{"formula": "Cs3La3Te5S", "sg": "#8", "xc": "N12-SX", "remark": "doubtful: it includes the strain energy of another functional's geometry", "energy of mixing from CsLaS2 and CsLaTe2 in the R-3m structure [meV/atom]": 12.49}
{"formula": "CsLaTeS", "sg": "#1", "xc": "DFT-HSE06", "energy of mixing from CsLaS2 and CsLaTe2 in the R-3m structure [meV/atom]": 25.58}